When tetrakis(dimethylamido)hafnium adsorbed on a full inhibitor layer of butanethiol (bound by BuSH + OH* → C4H9S* + H2O; 2.7 per nm²) on amorphous TiO2 with 4.1×10¹⁴ OH/cm² (in-plane cell area 1.46 nm², pressure of the gas 10 Pa) is calculated with transition-state theory on rev-vdW-DF2//r2SCAN+rVV10 (remark: not checked against measurements; one patch of a glass that a learned potential made; with estimated vibrations), the log10 of the equilibrium fractional coverage by the intact molecule at 250 °C, ignoring reactions is -4.3.